{"compound": "Sc₅Co₄Cu (1 1 0) surface", "space_group": "P4/mmm", "system": "4.3 Å slab", "method": "DFT-HSE06", "density of states within about 0.2 eV of the Fermi level [states/eV per atom]": 0.692}
{"compound": "TaMn₄Al₃", "space_group": "P4/mmm", "method": "r2SCAN+rVV10", "density of states within about 0.2 eV of the Fermi level [states/eV per atom]": 0.512, "spin polarisation near the Fermi level [%]": -31.92, "largest spin moment on one atom [μB]": 3.445}